Computed values

| Compound | System | Method | Remark | Result |
|---|---|---|---|---|
| surface-bound MoO(NH3)Cl2 on (001)-oriented, Mo/N-terminated beta-phase Mo2N | - | rev-vdW-DF2 | this method missed its lab check; some starts fell apart, so it may be short-lived | reaction energy of formation from solid molybdenum and the gases HCl, NH3, H2O and H2 -5.18 eV |
| fluorine interstitial (F_i) in a-In-Ga-Zn-O with In:Ga:Zn = 5:1:6 | at a site where it rests at charge -1 as a fluoride ion, with F bonded to Ga at 1.98 Å, Zn at 2.30 Å, Fermi level at the conduction band minimum, against ½F2 | HSE06 (relaxed in HSE06) | a learned potential made the glass; not checked against measurements; one site in one model | defect formation energy, q = -1 -3.00 eV |
| substitutional N at the O site in a-InGaZnO with In:Ga:Zn = 5:1:3 | at an O site originally bonded to Ga at 1.88 Å, In at 2.16 Å, In at 2.18 Å, In at 2.23 Å, Fermi level at the conduction band minimum, against ½N2 and ½O2 | HSE06 (relaxed in HSE06) | a learned potential made the glass; not checked against measurements, and a related check on crystals missed; one site in one model | defect formation energy, q = +1 5.56 eV; defect formation energy, q = 0 5.13 eV; defect formation energy, q = -1 4.59 eV |
| Ta(CH3CH(CH2)CH3)F4 adsorbed on a (110)-oriented, aluminum-terminated Al3Ta substrate | - | rev-vdW-DF2 | this method missed its lab check | formation energy taking Ta(s), CH4(g), HF(g) and H2(g) as the reference states -3.72 eV |
| Ni(111) with adsorbed CH2CHC(O)CHCHCHC | - | RPBE//rev-vdW-DF2 | the same calculation in rev-vdW-DF2 missed its lab check; close to its periodic image, so may depend on the cell's size | E_form (ref. CH4(g), H2O(g), H2(g)) 10.25 eV |
| interstitial H near the interface of Si4O5N2 on Si(001) | 5.5 Å into the Si from interface 1, bonded to 2 Si at charge +1, bonded to 1 Si at charge -1, Fermi level at the VBM of Si, against H2 molecules | HISS | one site in one model; not checked against measurements | formation energy (q = +1) 0.52 eV; formation energy (q = 0) 1.67 eV |
| incoming H atom adsorbed on Rh(111) with 12.7 H per nm² already on the surface | 1.57 nm² cell | r2SCAN+rVV10//rev-vdW-DF2 | the same calculation in rev-vdW-DF2 missed its lab check on clean surfaces; the slab's lower magnetic state isn't used | energy of formation from H2(g) -0.59 eV |
| CHNH2 adsorbed on Si/Ti-terminated Ti5Si3(0001) | - | r2SCAN+rVV10//rev-vdW-DF2 | the same calculation in rev-vdW-DF2 missed its lab check; run without spin, with rev-vdW-DF2's change with spin added; the program warned about an electronic state | E_form (ref. CH4(g), NH3(g), H2(g)) -0.14 eV |
| Ru(0001) with adsorbed BNB | - | optB88-vdW//rev-vdW-DF2 | the same calculation in rev-vdW-DF2 missed its lab check | E_form (ref. BH3(g), NH3(g), H2(g)) -2.78 eV |
| CH3O/RhAl(110) with mixed Al/Rh termination | - | r2SCAN+rVV10//rev-vdW-DF2 | the same calculation in rev-vdW-DF2 missed its lab check | E_form (ref. CH4(g), H2O(g), H2(g)) 0.30 eV |
| substitutional F at the O site in a-InGaZnO with In:Ga:Zn = 2:2:1 | at an O site originally bonded to Ga at 1.87 Å, Ga at 1.90 Å, In at 2.33 Å, Fermi level at the conduction band minimum, against ½F2 and ½O2 | r2SCAN meta-GGA | a learned potential made the glass; not checked against measurements; one site in one model; in a larger cell the conduction band may take its electrons | defect formation energy, q = -1 1.40 eV |
| substitutional nitrogen impurity (N_O) in amorphous Ga2O3 | at an O site originally bonded to Ga at 1.86 Å, Ga at 1.94 Å, Ga at 2.05 Å, Ga at 2.08 Å, Fermi level at the conduction band minimum, against ½N2 and ½O2 | HSE06 (relaxed in HSE06) | a learned potential made the glass; not checked against measurements, and a related check on crystals missed; one site in one model | defect formation energy, q = +1 5.83 eV; defect formation energy, q = 0 4.71 eV; defect formation energy, q = -1 3.04 eV |
| IrCp(CO) adsorbed on Ir(211) | - | r2SCAN+rVV10//rev-vdW-DF2 | the same calculation in rev-vdW-DF2 missed its lab check | formation energy taking Ir(s), CH4(g), H2O(g) and H2(g) as the reference states 4.89 eV |
| Co(CH2CHCH) adsorbed on Co(0001) | - | rev-vdW-DF2 | this method missed its lab check | formation energy, ΔE_form, using solid Co, CH4 gas and H2 gas as references 3.52 eV |
| CH3N(CH3)CH2CN(CH3)CH3 adsorbed on Al/Ni-terminated NiAl(110) | - | r2SCAN+rVV10//rev-vdW-DF2 | the same calculation in rev-vdW-DF2 missed its lab check | E_form (ref. CH4(g), NH3(g), H2(g)) 6.07 eV |
| BH2 on F/Mo(110) at an F precoverage of 7.1 atoms/nm² | 1.12 nm² cell | r2SCAN+rVV10//rev-vdW-DF2 | the same calculation in rev-vdW-DF2 missed its lab check on clean surfaces; the layer rearranges into a higher form than its reference, and a lower one may exist | formation energy referenced to gas-phase BH3 and H2 -2.56 eV; change in E_ads with respect to the pristine surface (positive = less strongly bound) 0.09 eV |
| CH3CHC on a ScSi(010) surface terminated by both Sc and Si atoms (indexed with c < a < b) | - | r2SCAN+rVV10//rev-vdW-DF2 | the same calculation in rev-vdW-DF2 missed its lab check | formation energy referenced to gas-phase CH4 and H2 3.21 eV |
| Cp adsorbed on Si-terminated tetragonal MoSi2(112) | - | rev-vdW-DF2 | this method missed its lab check; the surface itself rearranges | formation energy referenced to gas-phase CH4 and H2 4.96 eV |
| interstitial Cl in amorphous In-Ga-Zn oxide (In:Ga:Zn = 2:3:1) | at a site where it rests at charge -1 as a chloride ion, with Cl bonded to In at 2.45 Å, Ga at 2.68 Å, In at 2.89 Å, Fermi level at the conduction band minimum, against ½Cl2 | HSE06 hybrid DFT | a learned potential made the glass; not checked against measurements; one site in one model; includes a lasting rearrangement of the glass | defect formation energy, q = -1 -0.18 eV |
| O_i in amorphous InGaZnO4 with a low mass density of 5.24 g/cm³ | at a site where it rests at charge 0 as a peroxide ion, with O bonded to Ga at 1.86 Å, In at 2.18 Å, and O bonded to Zn at 2.02 Å, In at 2.18 Å, Fermi level at the conduction band minimum, against ½O2 | HSE06 hybrid DFT | a learned potential made the glass; not checked against measurements, and a related check on crystals missed; a single hole may be bound too weakly; one site in one model | defect formation energy, q = -1 0.33 eV |
| interstitial H near the interface of HfO2/SiO2 on Si0.75Ge0.25(001) strained to Si | 1.0 Å into the Si0.75Ge0.25 from interface 1, the upper (001) face of Si0.75Ge0.25 against SiO2, bonded to 2 Si at charge +1, bonded to 1 Si at charge -1, Fermi level at the VBM of Si0.75Ge0.25, against H2 molecules | r2SCAN meta-GGA | one site in one model; not checked against measurements | formation energy (q = +1) 0.94 eV |
| CH3C(CH2)CH2(ads) on Si-terminated WSi2(112), tetragonal phase | - | r2SCAN+rVV10//rev-vdW-DF2 | the same calculation in rev-vdW-DF2 missed its lab check | formation energy referenced to gas-phase CH4 and H2 2.57 eV |
| V_O near the interfaces of a HfO2/SiO2 bilayer on Si(001) | 4.5 Å into the amorphous HfO2 from interface 2, the first interface of SiO2 with HfO2, at a site bonded to 3 Hf, Fermi level at the VBM of Si, against O2 molecules | HISS | one site in one model; not checked against measurements | formation energy (q = 0) 6.63 eV |
| W(110) with adsorbed CN | - | RPBE//rev-vdW-DF2 | the same calculation in rev-vdW-DF2 missed its lab check | E_form (ref. CH4(g), NH3(g), H2(g)) 0.93 eV |
| atomic C adsorbed on Al-terminated γ-TiAl(110) | - | r2SCAN+rVV10//rev-vdW-DF2 | the same calculation in rev-vdW-DF2 missed its lab check; the slab's lower magnetic state isn't used | formation energy referenced to gas-phase CH4 and H2 1.34 eV |
| AlH(CH3) on the Al-terminated CuAl2(001) slab (θ phase, initial Cu adatom density 21.9 per nm²) | 1.46 nm² cell | RPBE//rev-vdW-DF2 | the same calculation in rev-vdW-DF2 missed its lab check on clean surfaces; the surface itself rearranges; a bond is so stretched that an adsorbate may be little more than its pieces; the layer rearranges into a lower form than its reference; an adsorbed state may be short-lived; the layer has a lower arrangement that the search missed; the layer is metastable | formation energy with respect to solid Al and gas-phase CH4 -0.51 eV; change in E_ads with respect to the pristine surface (positive = less strongly bound) -0.74 eV |
| interstitial O in amorphous In-Ga-Zn oxide (In:Ga:Zn = 1:3:2) | at a site where it rests at charge 0 as a peroxide ion, with O bonded to Ga at 1.87 Å, Zn at 2.03 Å, and O bonded to Zn at 2.13 Å, In at 2.20 Å, Fermi level at the conduction band minimum, against ½O2 | HISS | a learned potential made the glass; not checked against measurements, and a related check on crystals missed; a single hole may be bound too weakly; one site in one model | defect formation energy, q = -1 -0.18 eV |
| O adatom on Si-terminated Mo3Si(110) | - | rev-vdW-DF2 | this method missed its lab check | formation energy referenced to gas-phase H2O and H2 -0.66 eV |
| an O vacancy near the interface of amorphous SiO2 on amorphous InGaZnO4 (model 2) | 0.5 Å into the amorphous SiO2 from interface 2, at a site bonded to 1 Si + 2 Zn, Fermi level at the VBM of amorphous InGaZnO4, against O2 molecules | HSE06 hybrid DFT | one site in one model; includes a wider rearrangement of the stack; not checked against measurements | formation energy (q = 0) 4.67 eV |
| a-In-Zn-O (In:Zn = 2:1) containing an Cl_i defect | at a site where it rests at charge -1 as a chloride ion, with Cl bonded to Zn at 2.61 Å, In at 2.69 Å, In at 2.91 Å, Fermi level at the conduction band minimum, against ½Cl2 | r2SCAN meta-GGA | a learned potential made the glass; not checked against measurements; one site in one model | defect formation energy, q = -1 -0.75 eV |
| one N atom replacing one O atom in amorphous In-Ga oxide (In:Ga atomic ratio 3:1) | at an O site originally bonded to Ga at 1.84 Å, Ga at 1.88 Å, In at 2.18 Å, Fermi level at the conduction band minimum, against ½N2 and ½O2 | HSE06 hybrid DFT | a learned potential made the glass; not checked against measurements, and a related check on crystals missed; one site in one model | defect formation energy, q = +1 5.07 eV; defect formation energy, q = -1 4.19 eV |
| substitutional N at the O site in a-InGaZnO with In:Ga:Zn = 2:1:3 | at an O site originally bonded to Ga at 1.87 Å, Zn at 1.97 Å, Zn at 2.02 Å, Zn at 2.20 Å, Fermi level at the conduction band minimum, against ½N2 and ½O2 | HSE06 hybrid DFT | a learned potential made the glass; not checked against measurements, and a related check on crystals missed; a single hole may be bound too weakly; one site in one model | defect formation energy, q = 0 4.83 eV |